copper germanium telluride (Cm) by optPBE-vdW → DOS within ~0.4 eV of E_F 0.297 states/eV per atom
Sn3Ge2S10 (P-3m1), on the lattice of Sn3Ge2Se10 by SOGGA → DOS within ~0.4 eV of E_F 0.198 states/eV per atom
ordered ZrSi0.5Ge0.5 (Pmn2_1) by TM → DOS within ~0.4 eV of E_F 0.310 states/eV per atom
MgCr2O5 (Cmcm) by TM → DOS within ~0.4 eV of E_F 0.292 states/eV per atom, near-E_F spin polarization 99.27 %, largest local magnetic moment (spin contribution) 1.946 μ_B
In6S2Se2Te5 (C2/m) by r2SCAN → DOS within ~0.4 eV of E_F 0.208 states/eV per atom
WTiMo2Te8 (Pmm2), 0.5 GPa by r2SCAN+rVV10 → DOS within ~0.4 eV of E_F 0.429 states/eV per atom
MgSn2BiAs (Cmc2_1) by PBEsol → DOS within ~0.4 eV of E_F 0.354 states/eV per atom
Ti2VAlC2 (P3m1) by LDA → DOS within ~0.4 eV of E_F 0.380 states/eV per atom
MnFePt2Ni8 (C2/m) by PBEsol → DOS within ~0.4 eV of E_F 1.128 states/eV per atom, near-E_F spin polarization -38.03 %, Hill shear modulus 106.2 GPa, aggregate Young's modulus Y (VRH) 275.5 GPa, maximum phonon frequency at Γ (simulation cell) 285.4 cm⁻¹, largest local magnetic moment (spin contribution) 3.247 μ_B
PdNiTe4 (P2/m) by rVV10 → DOS within ~0.4 eV of E_F 0.567 states/eV per atom, maximum phonon frequency at Γ (simulation cell) 199.8 cm⁻¹
Ta3Pt2 (Fmmm) by PBEsol (remark: doubtful: it relaxed to a cell whose proportions differ from the given one's by over 8%) → DOS within ~0.4 eV of E_F 0.755 states/eV per atom, maximum phonon frequency at Γ (simulation cell) 178.8 cm⁻¹
NiAuSn4 (P4/mmm) by LDA (VWN) → DOS within ~0.4 eV of E_F 0.474 states/eV per atom